Q: What does GGA-PBEsol give for a (100)-oriented surface of Co2Pt5Ni3 [C2/m, #12] (slab thickness = 16.3 Å)?
A: The electronic DOS in a window of about ±0.2 eV centered on the Fermi energy is 1.325 states/eV per atom, the DOS spin polarization near E_F is -59.66 % and the largest atomic spin magnetic moment is 2.034 Bohr magnetons.

Task: estimate the GGA-PBEsol result for the (11-20) surface of Hf3ZrCN2 [R3m] (8.0 Å film).
Answer: electronic DOS in a window of about ±0.2 eV centered on the Fermi energy 0.573 states/eV per atom

Q: What does BLYP give for a (001)-oriented surface of LaRuSn [C2/m, #12] (slab thickness = 19.9 Å)?
A: The electronic DOS in a window of about ±0.2 eV centered on the Fermi energy is 0.488 states/eV per atom.

Q: What does GGA-PBEsol give for a (10-10)-oriented surface of Hf3PtCu2Zn3 [P-62m, #189] (slab thickness = 11.8 Å)?
A: The electronic DOS in a window of about ±0.2 eV centered on the Fermi energy is 0.903 states/eV per atom.

Q: What does HSE give for a (10-10)-oriented surface of Zr6RuIn [R-3, #148] (slab thickness = 7.0 Å)?
A: The electronic DOS in a window of about ±0.2 eV centered on the Fermi energy is 0.861 states/eV per atom.

Task: estimate the HSE result for a (001)-oriented surface of MnAl2Ge [Cmcm, #63] (slab thickness = 3.9 Å).
Answer: electronic DOS in a window of about ±0.2 eV centered on the Fermi energy 0.412 states/eV per atom, DOS spin polarization near E_F -1.46 % and largest atomic spin magnetic moment 2.908 Bohr magnetons

Q: What does TASK give for a (100)-oriented surface of Ag8Sn3 [C2/m, #12] (slab thickness = 4.5 Å)?
A: The electronic DOS in a window of about ±0.2 eV centered on the Fermi energy is 0.354 states/eV per atom.

Task: estimate the BEEF-vdW result for WPt2Ni2 [C2/m].
Answer: electronic DOS in a window of about ±0.2 eV centered on the Fermi energy 0.771 states/eV per atom

Task: estimate the GGA-PBEsol result for a (0001)-oriented surface of V4Mo [R-3m, #166] (slab thickness = 17.4 Å).
Answer: electronic DOS in a window of about ±0.2 eV centered on the Fermi energy 1.498 states/eV per atom

Q: What does EV93 give for Ni2Sn3 [R-3c]?
A: The electronic DOS in a window of about ±0.2 eV centered on the Fermi energy is 0.475 states/eV per atom.

Task: estimate the LDA result for a thin (100)-oriented layer of Y2AuSi2 (with a thickness of about 10 Å, orientation given in the ordered crystal's own axes).
Answer: electronic DOS in a window of about ±0.2 eV centered on the Fermi energy 0.540 states/eV per atom

Q: What does HSE12s give for ZrNbRuC [P-6m2, #187]?
A: The electronic DOS in a window of about ±0.2 eV centered on the Fermi energy is 0.513 states/eV per atom.

Q: What does r²SCAN+rVV10 give for Sc3Ag2Ga4 [C2/m, #12]?
A: The electronic DOS in a window of about ±0.2 eV centered on the Fermi energy is 0.533 states/eV per atom.

Task: estimate the LDA result for a (110)-oriented surface of FeNiZn2 [P4/mmm, #123] (slab thickness = 5.5 Å).
Answer: electronic DOS in a window of about ±0.2 eV centered on the Fermi energy 0.776 states/eV per atom, DOS spin polarization near E_F -53.17 % and largest atomic spin magnetic moment 2.579 Bohr magnetons

Task: estimate the r²SCAN+D3(BJ)+SOC result for a (100)-oriented surface of CeCu2Si2 [I4/mmm, #139] (slab thickness = 8.1 Å).
Answer: electronic DOS in a window of about ±0.2 eV centered on the Fermi energy 1.678 states/eV per atom

Task: estimate the r²SCAN result for a (0001)-oriented surface of Ni [R-3m, #166] (slab thickness = 12.0 Å).
Answer: electronic DOS in a window of about ±0.2 eV centered on the Fermi energy 1.005 states/eV per atom, DOS spin polarization near E_F -70.91 % and largest atomic spin magnetic moment 0.836 Bohr magnetons

Task: estimate the HISS result for a (010)-oriented surface of Ni3AgSn3 [Cm, #8] (slab thickness = 4.1 Å).
Answer: electronic DOS in a window of about ±0.2 eV centered on the Fermi energy 0.440 states/eV per atom

Q: What does HSE give for the (11-20) surface of AlNbC2 [R-3m] (7.8 Å film) (remark: doubtful)?
A: The electronic DOS in a window of about ±0.2 eV centered on the Fermi energy is 0.193 states/eV per atom.

Task: estimate the mBEEF result for a (100)-oriented surface of WMoCr [P4/nmm, #129] (slab thickness = 4.6 Å) (remark: doubtful).
Answer: electronic DOS in a window of about ±0.2 eV centered on the Fermi energy 0.988 states/eV per atom

Q: What does r²SCAN give for a (110)-oriented surface of AgCu3 [P4/mmm, #123] (slab thickness = 9.5 Å)?
A: The electronic DOS in a window of about ±0.2 eV centered on the Fermi energy is 0.251 states/eV per atom.

Q: What does GGA-PBEsol give for Fe4Pt2Pd2Ni [C2/m, #12]?
A: The electronic DOS in a window of about ±0.2 eV centered on the Fermi energy is 0.858 states/eV per atom, the DOS spin polarization near E_F is -59.87 %, the Voigt–Reuss–Hill shear modulus is 69.39 GPa, the E_VRH is 187.5 GPa, the largest atomic spin magnetic moment is 2.903 Bohr magnetons and the Poisson's ratio (Voigt–Reuss–Hill average) is 0.351.

Q: What does GGA-PBEsol give for the (110) surface of TiRu3Al2 [P4/mmm] (8.5 Å film)?
A: The electronic DOS in a window of about ±0.2 eV centered on the Fermi energy is 0.804 states/eV per atom.

Task: estimate the r²SCAN result for Mg6ZnIn2 [P-62m, #189].
Answer: electronic DOS in a window of about ±0.2 eV centered on the Fermi energy 0.416 states/eV per atom

Q: What does HSE give for the (110) surface of YPdNiIn [F-43m] (9.3 Å film)?
A: The electronic DOS in a window of about ±0.2 eV centered on the Fermi energy is 0.453 states/eV per atom.